Pt3Li4Si (space group R32, No. 155) was studied in r2SCAN + SOC (remark: The undoped crystal's own electrons and holes change the coefficient by 10 μV/K or more up to 10²¹ per cm³ at 300 K, up to 10²¹ at 600 K and up to 10²¹ at 900 K, and the second set's often at heavier doping and lower temperature too. Those values hang on the overlap, and on giving electrons and holes the same relaxation time. HSE06 gives these bands no gap), where its undoped carriers of each sign (300 K) equals 1.3e+21 per cm³, its undoped carriers of each sign (600 K) equals 1.4e+21 per cm³ and its undoped carriers of each sign (900 K) equals 1.6e+21 per cm³.
Within HSE06 + SOC, B20 RhSi (space group P213) is found to have a undoped carriers of each sign (300 K) of 4e+20 per cm³, a undoped carriers of each sign (600 K) of 4.5e+20 per cm³ and a undoped carriers of each sign (900 K) of 5.3e+20 per cm³.
Within r2SCAN + SOC, TaBa2O3N (space group Cmcm, No. 63) is found to have a undoped carriers of each sign (900 K) of 2.1e+16 per cm³.
Within r2SCAN + SOC, BiAgBa (space group P63/mmc, No. 194) (remark: The undoped crystal's own electrons and holes change the coefficient by 10 μV/K or more up to 10¹⁹ per cm³ at 300 K, up to 10¹⁹ at 600 K and up to 10²⁰ at 900 K, and the second set's often at heavier doping and lower temperature too. Those values, of which some even have their sign reversed, hang on the overlap, and on giving electrons and holes the same relaxation time. r2SCAN can close a real gap) is found to have a undoped carriers of each sign (300 K) of 6.4e+18 per cm³, a undoped carriers of each sign (600 K) of 2.1e+19 per cm³ and a undoped carriers of each sign (900 K) of 4.4e+19 per cm³.